First-principles data

## tetragonal rutile tin(IV) oxide, N_O center, charge +2, spin 1/2, about C1 symmetry, nucleus: Sn with 6 O at 2.04 to 2.09 Å, 4.31 Å from the atom with the most spin
PBEsol on HSE06 geometries results
remark: this charge is never the stable one; the isotropic part lacks core polarization
a_iso(¹¹⁹Sn): 24.5 MHz
¹¹⁹Sn dipolar hyperfine coupling T (A∥ = a_iso + 2T): 0.52 MHz